Simulation summary

With PET-OMAD-S (machine-learned potential), we obtain for BeMg2SeS2 (space group Cm) a Debye temperature (elastic) of 327.4 K.
Calculations on Ga2V2O7 (space group C2/m) with PBEsol yield a Debye temperature (elastic) of 514.9 K.
Calculations on Pd3Se4 (space group C2/m) with r²SCAN yield a Debye temperature (elastic) of 220.0 K.
With PET-OMat-S (machine-learned potential), we obtain for In3B2PAs4 (space group Imm2) a Debye temperature (elastic) of 274.3 K.
With SevenNet-0 (machine-learned potential), we obtain for Al3InO6 (space group C2/m) a Debye temperature (elastic) of 586.9 K.
With PBEsol, we obtain for Ni3Sn2Sb2 (space group Cm) a Debye temperature (elastic) of 306.0 K.
With PBEsol, we obtain for HfZrMoZn (space group P4mm) a Debye temperature (elastic) of 271.2 K.
With PBEsol, we obtain for Y2Pt2In3 (space group C2/m) a Debye temperature (elastic) of 219.6 K.
Calculations on FePdPt3 (space group P-1) with PET-OMat-S (machine-learned potential) yield a Debye temperature (elastic) of 274.6 K.
With PET-OMat-S (machine-learned potential), we obtain for CuAgAl2Te4 (space group I-4) a Debye temperature (elastic) of 204.7 K.
Calculations on CoIr2Ni3GeSi5 (space group Pmm2) with MACE-MPA-0 (machine-learned potential) yield a Debye temperature (elastic) of 377.2 K.
Calculations on Pd5Au (space group Cmmm) with PBEsol yield a Debye temperature (elastic) of 263.7 K.
With r²SCAN, we obtain for TiRh2Sn (space group Immm) a Debye temperature (elastic) of 375.1 K.
Calculations on InGa2BAs4 (space group Cm) with MACE-MPA-0 (machine-learned potential) yield a Debye temperature (elastic) of 279.3 K.
Calculations on Hf4ZrC2N3 (space group C2/m) with PBEsol yield a Debye temperature (elastic) of 570.1 K.
With PBEsol, we obtain for CaLa2Pt2PdSn3 (space group Amm2) a Debye temperature (elastic) of 254.4 K.